Computed values

With PBEsol on r2SCAN geometries, we obtain for the intrinsic stacking fault on (111) in Cu (Fm-3m) a fault energy of 47.0 mJ/m². Calculations on the I2 stacking fault on (0001) in Zr (P63/mmc) (under 2% tensile biaxial strain in the plane) with r2SCAN (remark: not checked against measurements) yield a fault energy of 301 mJ/m². With PBEsol on r2SCAN geometries, we obtain for the coherent twin boundary on (111) in GaSb (F-43m) (a rotation twin, with 2×10²⁰ free holes per cm³) (remark: not checked against measurements) a fault energy of 20.9 mJ/m². With PBEsol on r2SCAN geometries, we obtain for the coherent twin boundary on (112) in Nb (Im-3m) (after sliding sideways from the ideal structure, under 3% compressive strain along the plane's normal, counting the work against that constant stress) (remark: not checked against measurements) a fault energy of 285 mJ/m². Calculations on the I2 stacking fault on (0001) in ZnO (P6_3mc) (with 2×10²⁰ free holes per cm³) with HSE06 on r2SCAN geometries (remark: not checked against measurements) yield a fault energy of 81.2 mJ/m². With r2SCAN, we obtain for the (111) ISF in zb-GaAs0.5Sb0.5 (random alloy) (without segregation) (remark: this method missed its lab check) a fault energy of 47.1 mJ/m². With PBEsol on r2SCAN geometries, we obtain for the I1 stacking fault on (0001) in Hf (P6_3/mmc) (under 2% compressive biaxial strain in the plane) (remark: not checked against measurements) a fault energy of 185 mJ/m². Calculations on the coherent twin boundary on (112) in W (Im-3m) (under 3% compressive strain along the plane's normal, counting the work against that constant stress) with RPBE on r2SCAN geometries (remark: not checked against measurements) yield a fault energy of 859 mJ/m². Calculations on the intrinsic stacking fault on (111) in ZnS (F-43m) (under 2% compressive biaxial strain in the plane) with r2SCAN (remark: not checked against measurements) yield a fault energy of 7.0 mJ/m². Calculations on the antiphase boundary on (110) in InP (F-43m) (after sliding sideways from the ideal structure) with LDA on r2SCAN geometries (remark: not checked against measurements) yield a fault energy of 381 mJ/m². With r2SCAN, we obtain for the single Shockley stacking fault (4,2) on (0001) in SiC (P6_3mc) (6H polytype, Zhdanov numbers counted towards the Si face, under 3% compressive strain along the plane's normal, counting the work against that constant stress) (remark: not checked against measurements) a fault energy of 2.5 mJ/m². With r2SCAN, we obtain for the coherent twin boundary on (111) in CdTe (F-43m) (a rotation twin, with 10×10²⁰ free electrons per cm³) (remark: not checked against measurements) a fault energy of 10.9 mJ/m². Calculations on the superlattice intrinsic stacking fault on (111) in Al3Sc (Pm-3m) (with a shift of 1/3[-1-12]) with RPBE on r2SCAN geometries (remark: the same calculation in r2SCAN missed its lab check) yield a fault energy of 197 mJ/m². Calculations on the intrinsic stacking fault on (111) in BAs (F-43m) (under 2% compressive biaxial strain in the plane) with PBEsol on r2SCAN geometries (remark: not checked against measurements) yield a fault energy of -13.4 mJ/m². Calculations on the antiphase boundary on (110) in RuGa (Pm-3m) (with a shift of 1/2[1-11], after sliding sideways from the ideal structure) with PBEsol on r2SCAN geometries (remark: the same calculation in r2SCAN missed its lab check) yield a fault energy of 329 mJ/m². Calculations on the I2 stacking fault on (0001) in GaP (P6_3mc) with HSE06 on r2SCAN geometries yield a fault energy of -44.0 mJ/m².